formula & case & functional & remark & reactant adsorption energy before reaction (negative means binding) [eV] & E_rxn, isolated reactants to isolated products [eV] & reaction energy to the adsorbed products, referenced to the separated reactants, excluding desorption [eV] & desorption energy (E_des) of the gas-phase product [eV] \\
\hline
low-cristobalite SiO₂(101) with 4.9 F per nm² & ligand transfer F* + AlF(CH3)2 → CH3* + AlF2(CH3), which hands CH3 to a top Si atom (originally bonded to 3 O and 1 F), lateral cell area of 1.63 nm² & HSE06-D3(BJ)//r²SCAN+rVV10 & not checked against measurements & -0.58 & -0.64 & -1.26 & 0.62 \\